hexagonal WSi2 (P6222, no. 180) (under biaxial strain of -2% in the (11-20) plane) was studied in PET-MAD-S 1.6 (machine-learned potential), where its total energy per atom referenced to zero strain equals 17.75 meV/atom and its direction-averaged in-plane stress σ_ip (positive for tension) equals -11.06 GPa.

Within HSE06@PBE, monoclinic Ge3 O8 Si1 (P2/m, no. 10) (under biaxial strain of +2.4% in the (010) plane) is found to have a computed E_g^dir of 3.727 eV.